First-principles data

With rev-vdW-DF2, we obtain for a neutral bismuth antisite on the indium site (BiIn) (next to 1 Bi and 3 P) in In2Al2P3Bi in Pm (32-site supercell, all Δμ = 0 relative to the elemental phases) (remark: doubtful: it includes the strain energy of another functional's geometry) an E_form of 1.6 eV.

With PBEsol, we obtain for a neutral hafnium antisite on the titanium site (HfTi) in Hf2ZrTiO8 in I-4 (48-site supercell, all Δμ = 0 relative to the elemental phases) an E_form of -0.9 eV.

With PBE, we obtain for a neutral Na interstitial in CsNaH2O2 in Pm (48-atom cell, from the pure elements) an E_form of 0.5 eV.

With PBE, we obtain for a neutral selenium vacancy (VSe) (site 4 of 7) in Nb2W2SSe7 in P3m1 (48-site supercell, all Δμ = 0 relative to the elemental phases) (remark: doubtful: it includes the strain energy of another functional's geometry) an E_form of 1.9 eV.

Calculations on a neutral fluorine vacancy (VF) (site 3 of 4) in Mg3CdF8 in P2/m (24-site supercell, all Δμ = 0 relative to the elemental phases) with PBEsol (remark: doubtful) yield an E_form of 4.8 eV.

With PBEsol, we obtain for a neutral zinc antisite on the germanium site (ZnGe) in chalcopyrite ZnGeP2 in I-42d (32-site supercell, all Δμ = 0 relative to the elemental phases) an E_form of 1.1 eV.

With SevenNet-0 (machine-learned potential), we obtain for a neutral O vacancy (site 3 of 6) in HfZr3O8 in Amm2 (24-atom cell, from the pure elements) an E_form of 6.1 eV.

With PBE, we obtain for a neutral In-on-Cd antisite in CdInAlO4 in R3m (28-atom cell, from the pure elements) an E_form of -0.5 eV.

Calculations on a neutral interstitial carbon atom (C_i) in Ti3MoAl8 in Imm2 (24-site supercell, all Δμ = 0 relative to the elemental phases) with PBEsol yield an E_form of 0.1 eV.

With SevenNet-0 (machine-learned potential), we obtain for a neutral Se-on-Ga antisite in a sheet of GaSe (64-atom cell, Ga-rich) an E_form of 3.0 eV.

With MACE-MPA-0 (machine-learned potential), we obtain for a neutral interstitial copper atom (Cu_i) in Na4SnO4 in P-1 (36-site supercell, all Δμ = 0 relative to the elemental phases) an E_form of 1.6 eV.

Calculations on a neutral carbon vacancy (VC) in zinc blende SiC (supercell of 54 atoms, under silicon-rich conditions) with r2SCAN (remark: doubtful: it includes the strain energy of another functional's geometry) yield an E_form of 4.5 eV.

With PET-OMAD-S (machine-learned potential), we obtain for a neutral germanium vacancy (VGe) (site 3 of 3) in SnGe7 in I-42m (supercell of 32 atoms, under tin-rich conditions) an E_form of 1.9 eV.

Calculations on a neutral bromine antisite on the phosphorus site (BrP) in RbTiPBr2 in P-6m2 (35-site supercell, all Δμ = 0 relative to the elemental phases) with PBE yield an E_form of -1.6 eV.

With PET-OMat-S (machine-learned potential), we obtain for a neutral silicon vacancy (VSi) in FeSiAs in F-43m (24-site supercell, all Δμ = 0 relative to the elemental phases) an E_form of 0.8 eV.

With PBE, we obtain for a neutral Zn vacancy (next to 4 S) in BeZn2S2Te in Imm2 (30-atom cell, from the pure elements) an E_form of 2.6 eV.

With PBE, we obtain for a neutral carbon vacancy (VC) in In2CO in P3m1 (36-site supercell, all Δμ = 0 relative to the elemental phases) an E_form of -1.6 eV.

With PBE, we obtain for a neutral nitrogen vacancy (VN) (next to 4 Ti and 2 Zr) in ZrTi3N4 in Cmmm (32-site supercell, all Δμ = 0 relative to the elemental phases) an E_form of 2.6 eV.

With r2SCAN, we obtain for a neutral hafnium vacancy (VHf) (next to 4 S, 1 Se and 4 Si) in Hf3ZrSi4Se2S2 in Cm (48-site supercell, all Δμ = 0 relative to the elemental phases) (remark: doubtful) an E_form of 5.2 eV.

Calculations on a neutral indium vacancy (VIn) (next to 6 In and 6 Ti) in ZrTiInN in P-6m2 (32-site supercell, all Δμ = 0 relative to the elemental phases) with PBE yield an E_form of 2.2 eV.

With PBE+D3(BJ), we obtain for a neutral Sb-on-Se antisite (6-fold site) in rhombohedral Sb2Se3 in R-3m (35-atom cell, Se-rich) an E_form of 2.0 eV.

Calculations on a neutral native sulfur interstitial (S_i) in HfZr2SnS8 in C2/m (24-site supercell, all Δμ = 0 relative to the elemental phases) with PBEsol (remark: doubtful: it includes the strain energy of another functional's geometry) yield an E_form of 0.1 eV.

Calculations on a neutral interstitial hydrogen atom (H_i) in HfWCN in P3m1 (36-site supercell, all Δμ = 0 relative to the elemental phases) with r2SCAN yield an E_form of -0.5 eV.

Calculations on a neutral B vacancy in MoAlB MAB phase in Cmcm (30-atom cell, from the pure elements) with PBEsol yield an E_form of 1.3 eV.